Crystal & System & Method & Remark & Spin density integrated over the atom's Voronoi cell [electrons] & s-projected spin magnetization within the atom's PAW sphere [electrons] & Integrated p spin density inside the atomic PAW sphere [electrons] \\
\hline
beta-Si₃N₄ & As substituting for Si (As_Si), charge -2, spin 1/2, about C1 symmetry, nucleus: Si with 4 N at 1.71 to 1.77 Å, 3.11 Å from the atom with the most spin & hybrid DFT (HSE06) & this charge is never the stable one & 0.004 & 0.002 & 0.001 \\